Simulation summary

crystal; symmetry; system; method; cell length a [angstrom]; unit cell dimension c [angstrom]; density [g/cm³]; mean nearest-neighbor separation [angstrom]; minimum distance from Al to its nearest neighbors [angstrom]; longest center-to-vertex distance in the Al coordination polyhedron [angstrom]
La2ScAlO6; P4/mmm; at 6 GPa; PBE; 3.930; 7.725; 6.203; 2.068; 1.810; 1.965